Calculated properties

Within r2SCAN+rVV10, the reaction Ru(cymene)(chd·H)* + H2 → RuH(cymene)(chd·H)* + H* (with that H on an atom that held the fragment) on Ru(cymene)(chd)-dosed a-SiO2, 4.1 OH/nm², i.e. O-H* + Ru(cymene)(chd) → O-Ru(cymene)(chd·H)* (lateral cell area: 1.45 nm²) (remark: a product has no bond to the surface, and might desorb; one patch of a glass that a learned potential made; other bonds change too; the precursor's own reaction is doubtful; the slab has a lower form) is found to have a length of the new H-O bond in the product of 0.99 Å and a length of the new Ru-H bond in the product of 1.62 Å.
Within r2SCAN+rVV10, the reaction MoO2Cl2 → MoO2Cl(H)* + Cl* (addition of the surface's O-H to its oxo ligand, with what it took from the surface in brackets, in which further bonds part too) on aminated monoclinic HfO2(001), with 3.8 bridging NH2 and 3.8 bridging OH per nm² (1.06 nm² cell) (remark: other bonds change too; the slab has a lower form) is found to have a length of the new H-O bond in the product of 0.96 Å and a length of the new Mo-O bond in the product of 2.16 Å.
The reaction Ru(CO)3(tmm·H)* + H2 → RuH(CO)3(tmm·H)* + H* (with that H on an atom that held the fragment) on disordered RuO2 layer on Ru(0001), with 3.8 OH per nm² (a model of ruthenium's native oxide), carrying the product of O-H* + Ru(tmm)(CO)3 → O-Ru(CO)3(tmm·H)* (lateral cell area: 1.57 nm²) was studied in r2SCAN+rVV10 (remark: one patch of a glass that a learned potential made; the reference surface relaxed to a lower form), where its length of the new H-O bond in the product equals 0.97 Å and its length of the new Ru-H bond in the product equals 1.64 Å.
Within r2SCAN+rVV10, the reaction MoOF3* + H2 → MoHF3(OH)* on amorphous Al2O3 with 7.2 OH/nm², functionalized by O-H* + MoOF4 → O-MoOF3* + HF (lateral cell area: 1.11 nm²) (remark: one patch of a glass that a learned potential made; the slab has a lower form) is found to have a length of the new H-O bond in the product of 0.98 Å and a length of the new Mo-H bond in the product of 1.68 Å.